Simulation summary

crystal & symmetry & case & theory & remark & substitution energy [eV] \\
\hline
hexagonal Ga₂SSe & P6̄m2 & Bi incorporated on the S sublattice, 1 in 8 & MACE-MPA-0 (machine-learned potential) & doubtful: it includes the strain energy of another functional's geometry & 1.9 \\
trigonal MgO₆Zn₅ & P3m1 & Cl incorporated on the O sublattice (site 2 of 6), 1 in 18 & GGA-PBE & doubtful: it includes the strain energy of another functional's geometry & 2.0 \\
hexagonal B₂Mn & P6/mmm & Ag incorporated on the Mn sublattice, 1 in 8 & GGA-PBEsol & doubtful & 5.0 \\
tetragonal O₃PbSn₂ & P4/nmm & In incorporated on the Sn sublattice (site 2 of 2), 1 in 8 & rev-vdW-DF2 & - & 0.6 \\